Calculated properties

Within PBEsol on HSE06 geometries, the O self-interstitial in bixbyite indium sesquioxide in Ia3̄, #206 (charge +1, spin 1/2, about C1 symmetry, nucleus: In with 6 O at 2.08 to 2.21 Å, 3.15 Å from the atom with the most spin) (remark: the isotropic part lacks core polarization) is found to have an isotropic part of the ¹¹⁵In hyperfine interaction of -33.4 MHz and a b(¹¹⁵In) (A∥ = a + 2b) of -0.28 MHz.